molybdenum mononitride (space group P6_3/mmc), neutral missing molybdenum atom (site 2 of 2), 32-atom cell, Mo-rich by DFT-LDA (remark: doubtful: it includes the strain energy of another functional's geometry) => E_form 0.91 eV
SnSi5C6 (space group P3m1), neutral missing carbon atom (site 4 of 6), 48-atom cell, from the pure elements by PET-OMAD-S+D3(BJ) (machine-learned potential) => E_form 3.04 eV
WMo3Se3Te5 (space group P3m1), neutral Mo-on-Se antisite (site 2 of 3), 36-atom cell, from the pure elements by DFT (PBE) (remark: doubtful: it includes the strain energy of another functional's geometry) => E_form 4.74 eV
In3Ga2As3Sb2 (space group Cm), neutral missing indium atom (next to 1 As and 3 Sb), 30-atom cell, from the pure elements by r²SCAN+D4 (remark: doubtful: it includes the strain energy of another functional's geometry) => E_form 2.09 eV
MgZnO2 (space group R3m), neutral Li interstitial, under +3% of biaxial strain in the (0001) plane ({111} on the underlying cubic axes), 28-atom cell, from the pure elements by DFT (PBE) => E_form -0.14 eV
HgInAlTe4 (space group I-4), neutral Al-on-In antisite, 35-atom cell, from the pure elements by SevenNet-0+D3(BJ) (machine-learned potential) => E_form -0.22 eV
lithium caesium sulphate (space group P6_3), neutral missing sulfur atom, 28-atom cell, from the pure elements by SevenNet-0 (machine-learned potential) => E_form 14.01 eV
Al3Sn (space group I4/mmm), neutral missing tin atom, 32-atom cell, Al-rich by DFT (PBE) (remark: doubtful: it includes the strain energy of another functional's geometry) => E_form 0.13 eV
In5AlAs6 (space group P3m1), neutral aluminum self-interstitial, 36-atom cell, from the pure elements by MACE-MPA-0 (machine-learned potential) => E_form 2.00 eV
GeSi4C4Sn (space group Cm), neutral missing carbon atom (site 1 of 4), 30-atom cell, from the pure elements by DFT (PBE) => E_form 0.88 eV
WMo2S6, neutral missing sulfur atom in a sheet, 36-atom cell, from the pure elements by r²SCAN+D3(BJ) => E_form 3.17 eV
HfNbS4 (space group P-3m1), neutral Hf vacancy, 24-atom cell, from the pure elements by revTPSS (remark: doubtful: it includes the strain energy of another functional's geometry) => E_form 8.67 eV
HfZr3O8 (space group Pmm2), neutral hafnium antisite on the zirconium site (site 2 of 2), 24-atom cell, from the pure elements by r2SCAN meta-GGA (remark: doubtful) => E_form -0.30 eV
Pt8Ge3Si5 (space group Pm), neutral missing silicon atom (site 1 of 4), 32-atom cell, from the pure elements by r2SCAN meta-GGA => E_form 0.94 eV
Mg4S2SeTe (space group P3m1), neutral tellurium antisite on the selenium site, 32-atom cell, from the pure elements by DFT (PBE) => E_form 1.01 eV
LiCH3S3 (space group Pna2_1), neutral missing hydrogen atom (site 3 of 3), 64-atom cell, from the pure elements by PET-OMat-S+D3(BJ) (machine-learned potential) => E_form 1.14 eV